Calculated properties

α-quartz SiO2(10-10) with 7.6 vicinal silanols per nm², band of the bend of OH bonded to Si (6 modes per cell) at the reacting site before the step O-H* + HfCl4 → O-HfCl3* + HCl, 1.3 nm² cell by r2SCAN+rVV10 (remark: not checked against measurements) → IR intensity per cell from the dynamic dipole normal to the surface 170 km/mol